Calculated properties

Formula	Symmetry	Theory	max. long-lived d moment (PM state) [μB]	Largest instantaneous d-shell magnetic moment [μB]
CoFe	Pnma	PBEsol+DMFT	2.042	2.499